Task: estimate the HSE06+BSE result for ZrSiO4 (I41/amd) (+2% biaxial strain in the (110) plane, other dimensions held).
Answer: binding energy of the lowest zero-momentum exciton 0.877 eV, first bright exciton energy EX 5.596 eV and real part of the complex refractive index at 589 nm with excitonic effects 2.050
As measured, unstrained ZrSiO4 (zircon, I41/amd) has a refractive index of 1.92 (at 589 nm, 293 K).

Q: What does HSE06 hybrid DFT give for SiGe (No. 186)?
A: The mass density is 3.913 g cm⁻³, the mean nearest-neighbour distance is 2.402 Å, the lattice parameter a is 3.921 Å, the unit-cell parameter c is 25.67 Å and the mean bond length between the Ge site and its 4 nearest neighbours is 2.403 Å.

Q: What does r2SCAN meta-GGA give for the Ti-Ag-Al compound TiAgAl (No. 194)?
A: The average DOS within approximately ±0.2 eV of the Fermi level is 0.903 states/eV per atom.

Task: estimate the r2SCAN meta-GGA result for Rh2SnPb3 (Pn-3m) (remark: doubtful).
Answer: average DOS within approximately ±0.4 eV of the Fermi level 0.491 states/eV per atom and energy relative to the composition-weighted average of RhSn2 and RhPb2 in their Fm-3m forms 24.36 meV atom⁻¹